Simulation summary

We ran r2SCAN on HSE06 geometries on the (N_O + Y_Al) complex in sapphire (aluminum oxide) (charge 0, spin 1/2, about C1 symmetry, nucleus: Al with 5 O at 1.86 to 2.00 Å and 1 N at 1.88 Å, 1.88 Å from the atom with the most spin) and found that its aluminum-27 nuclear quadrupole coupling eQV_zz/h is -7.50 MHz and its N↑ − N↓ in the atom's Voronoi cell is -0.002 electrons.
We ran r2SCAN on HSE06 geometries on Hf on Al's site next to Mg on Al's site in wurtzite AlN [P63mc] (charge -1, spin 1/2, about Cs symmetry, nucleus: Al with 4 N at 1.87 to 1.91 Å, 3.25 Å from the atom with the most spin) and found that its aluminum-27 nuclear quadrupole coupling eQV_zz/h is 3.19 MHz and its N↑ − N↓ in the atom's Voronoi cell is 0.011 electrons.